DFT results

Calculations on the reaction HBr(g) → Br(surface) + 1/2 H2(g) on ZrN(100) + 9.5 Br/nm² (adsorbed on the bare surface) (surface unit cell of 0.84 nm²) with rev-vdW-DF2//r2SCAN+rVV10 (remark: not checked against measurements) yield a coverage-averaged reaction energy, 0 → this coverage of -1.69 eV.
Calculations on the reaction H2O(g) → O(surface) + H2(g) on Ge(110), with one H on each top Ge atom, after adsorbing 0.7 O per nm² (1.36 nm² cell) with r2SCAN+rVV10 (remark: this method missed its lab check on metals) yield a coverage-averaged reaction energy, 0 → this coverage of -0.06 eV.